DFT results

- surface reaction Rh(C2H4)2_ads → Rh(C2H4)_ads + C2H4_ads over Rh(111): rev-vdW-DF2 d(Rh–C) at the transition state for the bond being cleaved 2.60 Å, imaginary frequency of the transition state (magnitude, rigid slab) 45 cm-1, net charge on the adsorbate at the saddle point (Bader partitioning) -0.06 e, E_ZPE(TS) − E_ZPE(IS) -0.03 eV